| Compound | Space group | Functional | Optical reflectivity R at 450 nm [%] | Optical reflectivity R at 550 nm [%] | Optical reflectivity R at 633 nm [%] | Optical reflectivity R at 650 nm [%] |
|---|---|---|---|---|---|---|
| Sc4Ge2C | I4/mmm | r²SCAN | 43 | 48 | 49 | 49 |
| Ti3C2 | C2/m | r²SCAN | 41 | 43 | 46 | 47 |
| SrYPt2 | Pmn21 | r²SCAN | 46 | 45 | 50 | 49 |
| BaPdZnSn2 | P4/nmm | r²SCAN | 44 | 44 | 52 | 55 |
| Ba3Ta2O7 | I4/mmm | r²SCAN | 3 | 3 | 56 | 67 |
| Sr3Pd2Au2Si4 | Immm | r²SCAN | 41 | 50 | 52 | 52 |
| Rh2Cm2O7 | Fd-3m | r²SCAN | 32 | 22 | 16 | 15 |
| Sc4MgAg | P4/mmm | r²SCAN | 49 | 57 | 57 | 56 |